Simulation summary

Compound	Symmetry	System	Functional	Shortest distance between the two Li atoms [Å]
triclinic cesium lithium nickel sulfide (Cs$_{4}$LiNi$_{5}$S$_{8}$)	P1, #1	middle pair	r2SCAN	7.913
cubic manganese lithium cobalt silicide (Mn$_{4}$LiCo$_{7}$Si$_{4}$)	Fd-3m, #227	distant dopant pair	r2SCAN	4.853
triclinic LiHg$_{11}$Se$_{6}$Te$_{6}$	P1, #1	distant dopant pair	r2SCAN	7.941
rhombohedral intermetallic LiW$_{15}$	R-3m, #166	two solute atoms near each other	r2SCAN	2.628
triclinic chromium lithium silicide (Cr$_{9}$Li$_{2}$Si$_{16}$)	P1, #1	distant dopant pair	r2SCAN	4.014
triclinic lithium gallium germanide (Li$_{2}$Ga$_{22}$Ge$_{3}$)	P1, #1	distant dopant pair	PBEsol	5.215